CrTa3Zr2 (R-3m) was studied in HSEsol, where its computed bandgap equals 0.00 eV.